Computed values

magnesium cadmium zinc telluride MgCdZnTe₃ (No. 156), (112̄0) slab, film thickness 9.1 Å by GGA-PBE -> calculated band gap 1.79 eV